Computed values

## SmCuCd (P-62m)
r2SCAN meta-GGA results
remark: 4f moments left out
magnetic moment: 0.0 μB per atom

## DyNi4P3 (P4/mmm), (102) surface
PET-MAD results
adsorption energy of whole CH4 by a learned potential, which relaxed the structures: -0.30 eV

## La3AlC3 (P21/c), rich: C
r2SCAN meta-GGA results
surface energy of the lowest termination of the easiest face at the C-rich limit: 0.49 J/m²
work function of the lowest termination of the easiest face at the C-rich limit: 2.78 eV

## SbAsO4 (P21/m)
HSE06 hybrid DFT results
calculated band gap: 4.7 eV

## ordered In0.5GaAl0.5O3 (C2/c), N in an interstitial position (N(i))
r²SCAN, against HSE06's band edges results
defect's donor level, below the conduction-band bottom: 2.16 eV
defect's acceptor level, above the valence-band top: 2.33 eV
defect's deepest level, from the nearer band edge: 1.68 eV

## ordered Mg0.4Hg0.6Se (I-4m2)
r²SCAN+rVV10 results
volume: 28 Å³ per atom

## ScAl26P27(110) surface (F-43m)
r2SCAN meta-GGA results
ionization energy: 6.0 eV

## ScPdGe (P-62m)
r²SCAN+rVV10 results
density: 7.33 g/cm³
energy above competing phases: -61 meV/atom
cohesive energy: 5.23 eV/atom
states at Fermi level: 0.58 per eV per atom